DFT results

[r2SCAN] CaYCu2Si4 (Amm2): real part of the dielectric function at 633 nm = 4.3, imaginary dielectric function ε_2(633 nm) = 22
[r2SCAN] BaCo2Al9 (P6/mmm): real part of the dielectric function at 633 nm = 2.9, imaginary dielectric function ε_2(633 nm) = 33
[r2SCAN] ScMgCu10 (Pmmm): real part of the dielectric function at 633 nm = -11, imaginary dielectric function ε_2(633 nm) = 14
[r2SCAN] Sc3RhPt3 (R-3): real part of the dielectric function at 633 nm = -3.2, imaginary dielectric function ε_2(633 nm) = 16
[r2SCAN] Sr2LaPd9 (P63/mmc): real part of the dielectric function at 633 nm = -1.9, imaginary dielectric function ε_2(633 nm) = 21
[r2SCAN] NbWSi4 (C2/m): real part of the dielectric function at 633 nm = 21, imaginary dielectric function ε_2(633 nm) = 10
[r2SCAN] LiTa3B8 (P6/mmm): real part of the dielectric function at 633 nm = -1.9, imaginary dielectric function ε_2(633 nm) = 16
[r2SCAN] BaY(BO3)2 (R-3): real part of the dielectric function at 633 nm = 1.5, imaginary dielectric function ε_2(633 nm) = 0.58